Calculations on Ag3Cu3Sn2 (Pm) (-1% biaxial strain in the (001) plane) with PET-OMAD-S (machine-learned potential) yield a V/N of 15.9 Å^3/atom.
With DFT (LDA), we obtain for InNiBr3 (No. 62) a formation enthalpy of -0.72 eV atom⁻¹.